DFT-HSE06 predicts that Na2BeSiO4 in I-4 has a magnetization M of 0.00 μB per atom.
r²SCAN+rVV10 predicts that NaLiCl2 in Fd-3m has a calculated min. direct gap of 6.47 eV.
DFT-r2SCAN gives KLiWO4 in Cc a volumetric mass density of 4.16 g/cm3, a ΔE vs. competing phases of -1 meV per atom and a cohesive energy of the solid of 5.51 eV/atom.
DFT-r2SCAN gives ScCuAsBr in P-3m1 an ε(0) of 15.9.
DFT-PBEsol gives NaMgCl3 in R-3 an ε(0) of 6.3.
DFT-HSE06 predicts that NaCu3O2 in Ibam has a calculated VBM–CBM gap of 2.31 eV.
DFT-r2SCAN predicts that HgSi2O4 in R-3m has an electron DOS mass of 2.16 m_e, a minimum directional electron effective mass of 0.39 m_e, an energy of the next band above the CBM at the same k-point, relative to the CBM of 2.00 eV, a DOS effective mass m_d* for holes of 1.07 m_e, a smallest principal effective mass of holes of 0.71 m_e and a largest principal effective mass of holes of 3.50 m_e.
DFT-r2SCAN predicts that BaMo3N6 in P6_322 (remark: the magnetic order is undecided) has a magnetization M of 0.20 μB per atom.